r2SCAN+rVV10 gives CClCr2F (P3m1, no. 156) a formation energy from the elements of -1.23 eV/atom. r²SCAN gives ScNi2In (Fm-3m) a formation energy from the elements of -0.46 eV/atom. r2SCAN+rVV10 gives BrC2Th2 (C2/m, no. 12) a formation energy from the elements of -0.91 eV/atom. r²SCAN predicts that Co4NiPt (P21/m) has a formation energy from the elements of -0.06 eV/atom. r²SCAN predicts that Mn2Na3O6Sb (C2/m, no. 12) has a formation energy from the elements of -1.88 eV/atom. r2SCAN+rVV10 predicts that Nb4Se4Ta (I4/m, no. 87) has a formation energy from the elements of -0.79 eV/atom. r²SCAN predicts that Cs4O4Pb (P-1, no. 2) has a formation energy from the elements of -1.36 eV/atom. PBE gives HB3O5 (Pc) a formation energy from the elements of -2.06 eV/atom. r²SCAN predicts that rhombohedral FeF3 (R-3c) has a formation energy from the elements of -2.62 eV/atom. In experiments on FeF3 (R-3c), the formation enthalpy is -1042 kJ/mol (298 K). HSEsol gives Al2S2Te (Cmc21, no. 36) a formation energy from the elements of -0.95 eV/atom. r²SCAN predicts that Ca3Sc2Si3O12 (Ia-3d) has a formation energy from the elements of -3.46 eV/atom. r²SCAN gives Cs2PoO3 (P63) a formation energy from the elements of -1.40 eV/atom. r2SCAN+rVV10 predicts that CsOH·2H2O (I4mm, no. 107) has a formation energy from the elements of -1.25 eV/atom. r²SCAN predicts that NiCoO3 (R-3m) has a formation energy from the elements of -1.01 eV/atom. r2SCAN+rVV10 gives NaScSe2 (R-3m) a formation energy from the elements of -1.85 eV/atom. r²SCAN predicts that Cu3F13Zr (Cm, no. 8) has a formation energy from the elements of -2.30 eV/atom. r2SCAN+U gives Na2CrO3 (Fddd) a formation energy from the elements of -1.99 eV/atom. r2SCAN+rVV10 gives As2HfLi2 (P-3m1, no. 164) a formation energy from the elements of -0.98 eV/atom. PBE predicts that B2CeOs2 (Fddd, no. 70) has a formation energy from the elements of -0.46 eV/atom. r2SCAN+rVV10 predicts that CsF4Ti (Pmma, no. 51) has a formation energy from the elements of -3.57 eV/atom. r2SCAN+D4 predicts that C5H2N3Cl (P1, no. 1) has a formation energy from the elements of 0.30 eV/atom. r2SCAN+D4 predicts that xenon(VI) oxide (Pnma, no. 62) has a formation energy from the elements of 1.03 eV/atom. When XeO3 (solid, P212121) is measured, the formation enthalpy is 402 kJ/mol (298 K). r²SCAN gives NaO6OsRb2 (Fmm2, no. 42) a formation energy from the elements of -1.42 eV/atom. PBE predicts that GdPt4Si2 (Cmmm) has a formation energy from the elements of -0.85 eV/atom.